Calculations on InGa4N3Sb2 (space group R3m) with SevenNet-l3i5 (machine-learned potential) yield a ΔE<sub>f</sub> of 0.00 eV atom⁻¹.

With PBEsol, we obtain for AlSc4Zr (space group P4/mmm) a ΔE<sub>f</sub> of -0.15 eV atom⁻¹.

Calculations on Ta2V2GeSi (space group P4mm) with RPA@r²SCAN yield a ΔE<sub>f</sub> of -0.50 eV atom⁻¹.

With PET-OMat-S (machine-learned potential), we obtain for LaRu<sub>2</sub>GeAs (space group No. 107) a ΔE<sub>f</sub> of -0.73 eV atom⁻¹.

Calculations on Hg<sub>3</sub>CdS<sub>2</sub>Se<sub>2</sub> (space group No. 35) with HSE06 yield a ΔE<sub>f</sub> of -0.38 eV atom⁻¹.

Calculations on LiCu<sub>2</sub>Rh<sub>3</sub>S<sub>6</sub> (space group No. 148) with HSE06 yield a ΔE<sub>f</sub> of -0.66 eV atom⁻¹.

Calculations on ZrCuGe (space group No. 129) with PBEsol yield a ΔE<sub>f</sub> of -0.66 eV atom⁻¹.

With PBEsol, we obtain for Ba2SrTl2AsP3 (space group Cm) a ΔE<sub>f</sub> of -0.69 eV atom⁻¹.

Calculations on PbB2Se4 (space group I422) with RPA@r²SCAN yield a ΔE<sub>f</sub> of -0.33 eV atom⁻¹.

Calculations on CsInS2 (space group I-4m2) with WC (remark: doubtful: it includes the strain energy of another functional's geometry) yield a ΔE<sub>f</sub> of -0.94 eV atom⁻¹.

Calculations on CaAs2O6 (space group C2/m) with HSE06 yield a ΔE<sub>f</sub> of -1.68 eV atom⁻¹.

Calculations on calcium metasilicate (space group No. 19) with SevenNet-0+D3(BJ) (machine-learned potential) yield a ΔE<sub>f</sub> of -3.08 eV atom⁻¹. Experiment gives CaSiO3 (β, P-1) a formation enthalpy of -1636.8 kJ/mol (298 K).

With TM, we obtain for PbNbP2O8 (space group C2/m) a ΔE<sub>f</sub> of -2.21 eV atom⁻¹.

Calculations on Ca<sub>2</sub>PdCuAl<sub>4</sub> (space group No. 38) with PET-MAD-S 1.6 (machine-learned potential) yield a ΔE<sub>f</sub> of -0.53 eV atom⁻¹.

With SG4, we obtain for ZrTiPd<sub>2</sub>Cu<sub>2</sub>In<sub>2</sub> (space group No. 115) a ΔE<sub>f</sub> of -0.45 eV atom⁻¹.

With HSE06, we obtain for Al<sub>3</sub>ZnIn<sub>2</sub> (space group No. 123) a ΔE<sub>f</sub> of 0.15 eV atom⁻¹.